Calculated properties

| formula | symmetry | functional | result |
|---|---|---|---|
| TiMnSe2 | P-3m1, No. 164 | r²SCAN | volume 19.4 Å³/atom |
| MoNbSi4 | P6422, No. 181 | r²SCAN | energy of formation -0.47 eV/atom |